DFT results

Q: What does DFT-PBE give for lutetium cadmium aluminum carbide (LuCdAlC2) (space group P-4m2)?
A: The conduction-band effective mass is 0.21 m_e.

Q: What does GLLB-SC give for MgCdZn2S4 (space group P3m1)?
A: The conduction-band effective mass is 0.22 m_e.

Q: What does GFN1-xTB (tight binding) give for ordered W0.75Mo0.25Se2 (space group Pmm2) (P = 3 GPa) (remark: doubtful)?
A: The conduction-band effective mass is 0.55 m_e.

Task: estimate the DFT-PBE result for barium lithium tin selenide (BaLi2SnSe4) (space group P-42c).
Answer: conduction-band effective mass 0.22 m_e

Task: estimate the MS2 result for sodium lithium magnesium fluoride (NaLiMg2F6) (space group Amm2).
Answer: conduction-band effective mass 0.57 m_e

Task: estimate the DFT-r2SCAN result for rubidium molybdenum indium fluoride (RbMoIn2F6) (space group Fm-3m).
Answer: conduction-band effective mass 0.52 m_e

Q: What does DFT-PBEsol give for Y3GeN3O2 (space group Fmm2) (+1.5% biaxial strain parallel to (001), zero out-of-plane strain)?
A: The conduction-band effective mass is 0.66 m_e.

Q: What does rev-vdW-DF2 give for strontium oxide (SrO) (space group P4/nmm)?
A: The conduction-band effective mass is 0.35 m_e.
When SrO (Fm-3m) is measured, the electron mass is 0.77 m_e (polaron, Hall mobility).

Q: What does DFT-PBEsol give for strontium lead titanium oxide (SrPbTi2O6) (space group Pmm2) (biaxial ε∥ = -1.5%, (010) plane) (remark: doubtful)?
A: The conduction-band effective mass is 0.64 m_e.

Q: What does DFT-PBE give for HfSnO4 (space group Cmmm)?
A: The conduction-band effective mass is 0.32 m_e.

Q: What does DFT-PBE give for ScSb3Se3Te3 (space group Cm) (P = 3 GPa) (remark: doubtful: the gap is so narrow that the bands may be inverted)?
A: The conduction-band effective mass is 0.23 m_e.

Q: What does WC give for Ge3Hf3N8 (space group Pm)?
A: The conduction-band effective mass is 0.44 m_e.